Computed values

## trigonal Sn4CuAu2Co (space group P3m1), neutral missing Sn atom (v_{Sn}) (next to 3 Au and 3 Cu), 32-atom host supercell, chemical potentials taken from the elemental phases
rMS-RPBEl results
remark: doubtful: it includes the strain energy of another functional's geometry
formation energy E_f: 1.53 eV

## trigonal Ti5NbC6 (space group P-3m1), neutral missing C atom (v_{C}) (site 2 of 3), 48 atoms per supercell
r2SCAN+D3(BJ) results
near-Fermi-level density of states (DOS, window half-width ≈ 0.4 eV): 0.228 states/eV per atom

## orthorhombic Pb8SeS5Te2 (space group Fmm2)
PBEsol results
atomic volume: 28.0 A^3/atom

## In2TeS, neutral In vacancy (next to 1 In and 3 S) in a sheet, 36-atom cell
rev-vdW-DF2 results
remark: doubtful
work function φ: 5.77 eV